At the GGA-PBEsol level, neutral interstitial Ni in TlNiGaF6 [P312] (supercell of 27 atoms) shows a net μ_spin per cell of 6 Bohr magnetons and a largest local magnetic moment (spin contribution) of 1.625 Bohr magnetons. According to DFT-LDA, a neutral Ga-on-S antisite in Ga2SeS [R-3m] (supercell of 32 atoms) (remark: doubtful: the moment doesn't fit the electron count, so bands are partly filled on this k-mesh) has a net μ_spin per cell of 0.545 Bohr magnetons and a largest local magnetic moment (spin contribution) of 0.086 Bohr magnetons. According to HSE06 hybrid DFT, In substituting for Hg in AgCuHgSiSe4 [I-4] (1 in 4) (remark: doubtful) has a net μ_spin per cell of 0.000 Bohr magnetons and a largest local magnetic moment (spin contribution) of 0.000 Bohr magnetons. According to BLYP, Ni substituting for Ru (site 1 of 3) in Ta2Ru3Si2 [R3m] (site fraction 1/12) (remark: doubtful: the moment doesn't fit the electron count, so bands are partly filled on this k-mesh) has a net μ_spin per cell of 1.038 Bohr magnetons and a largest local magnetic moment (spin contribution) of 0.222 Bohr magnetons.